First-principles data

Task: estimate the r²SCAN result for a (112)-oriented surface of LaPdIn5 (space group P4/mmm) (terminated by 2 In over LaPdIn).
Answer: workfunction 3.90 eV

Q: What does r²SCAN give for a single tungsten impurity atom in chalcopyrite CuInSe2 (space group I-42d) (remark: it replaces In; with a chemical potential of -1.78 eV for the replaced atom)?
A: The ΔH_sol (elemental solute reference) is 1.51 eV.

Task: estimate the r²SCAN result for a (110)-oriented surface of Cd2SnSiP4 (space group I-4) (terminated by P over CdSn, from the bulk band edges).
Answer: electron affinity 3.88 eV

Task: estimate the HSE06 result for a hydrogen–silicon defect pair (H_{i}–Si_{Ge}) in argutite (GeO2).
Answer: E_bind for EF at the VBM (energy released on pairing) 0.14 eV, E_bind for EF at midgap (energy released on pairing) 0.14 eV, E_bind for EF at the CBM (energy released on pairing) 0.14 eV and E_bind for neutral defects (energy released on pairing) 0.14 eV

Task: estimate the r²SCAN result for a (10-10)-oriented surface of ordered Mg0.5Zn0.5O (space group P3m1) (terminated by ZnO over MgO, from the bulk band edges).
Answer: VBM depth below vacuum 6.56 eV

Q: What does r²SCAN give for a small electron polaron in rocksalt CaO (space group Fm-3m) (remark: no self-trapped carrier was found)?
A: The EST is 0.00 eV.

Task: estimate the r²SCAN result for paired Hf-on-Ti and Ti-on-Hf antisites in Hf2Ti2C3 (space group C2/m) (charge: 0).
Answer: E_f (close antisite pair) 0.50 eV

Q: What does HSE06 give for B on Mg's site next to a vacancy of Mg in MgO (space group Fm-3m)?
A: The E_bind for B_{Mg}^{+} + V_{Mg}^{+} ⇌ (B_{Mg}–V_{Mg})^{2+} (energy released on pairing) is 0.73 eV, the E_bind for B_{Mg}^{+} + V_{Mg}^{0} ⇌ (B_{Mg}–V_{Mg})^{+} (energy released on pairing) is 1.04 eV, the E_bind for B_{Mg}^{+} + V_{Mg}^{-} ⇌ (B_{Mg}–V_{Mg})^{0} (energy released on pairing) is 1.46 eV and the E_bind for B_{Mg}^{+} + V_{Mg}^{2-} ⇌ (B_{Mg}–V_{Mg})^{-} (energy released on pairing) is 1.87 eV.

Task: estimate the RPA+ on r2SCAN's orbitals result for diffusion of gallium-site beryllium via gallium vacancies in zincblende GaAs (net charge -4) (remark: The guest and the vacancy have formal charges of one sign, so they may repel, and be kept together only by the definition; this method missed its lab check).
Answer: migration energy Em for 3D transport 2.04 eV

Q: What does r²SCAN give for the (130) surface of BaAgScSe2S (space group Cmcm) (ending in Ag over BaS, from the bulk band edges)?
A: The VBM depth below vacuum is 4.30 eV.

Task: estimate the HSE06 result for a random alloy of In2V0.625Ti0.375O5 (space group Pna21).
Answer: computed bandgap 2.14 eV

Task: estimate the HSE06 result for a fluorine–nitrogen defect pair (F_{i}–N_{Si}) in diamond cubic Si (space group Fd-3m) (remark: shallow levels aren't counted).
Answer: charge state with the lowest formation energy at every EF in the gap 0 e